We ran optB88-vdW//rev-vdW-DF2 on the reaction SiCl2F2* → SiClF2* + Cl* on Si-terminated NbSi2(10-12) (remark: not checked against measurements) and found that its reaction energy at infinite separation of the adsorbed species is -0.94 eV.

When the reaction [C6H4N3]* + Hf(NMe2)4 → NMe2* + [C6H4N3]Hf(NMe2)3 (Hf(NMe2)4 = tetrakis(dimethylamido)hafnium) at a full inhibitor layer of benzotriazole (bound by benzotriazole + NH2* → C6H4N3* + NH3; 3.4 per nm²), less one molecule per cell, on a-Si3N4 with 4.3 NH2/nm² and 4.3 NH/nm² (in-plane cell area 1.16 nm²) is calculated with r²SCAN+rVV10 (remark: not checked against measurements; its edge-sharing tetrahedra may be unusually reactive; one patch of a glass that a learned potential made; the slab has a lower form), the reaction energy before product desorption, relative to the separated reactants is -1.65 eV and the reaction energy from the separated reactants to the separated products is -0.76 eV.